First-principles data

amorphous ZnSnO3, reaction Zn-O + H2 → Zn-H + H-O of one molecule with one Zn-O bond, at one 2.06 Å bond picked as typical, with the attacked Zn bonded to 5 O, and the leaving O to 2 Sn and 2 Zn at angles of 104°, 109° and 110° to the bond, with the molecule beside it, before it reacts by r2SCAN+rVV10 (remark: a learned potential made the glass) => d(Zn–O) between the attacked and leaving atoms 2.06 Å, Zn···H separation of the attacked centre and the guest molecule's attacking atom 2.16 Å, distance of the transferred hydrogen from the incoming molecule's attacking hydrogen 0.75 Å, interatomic distance between the departing O and the migrating H 2.34 Å